DFT results

Calculations on triclinic lanthanum indium gallium oxide (La4InGa3O12) (P-1, #2) with r2SCANh yield a calculated band gap of 4.98 eV.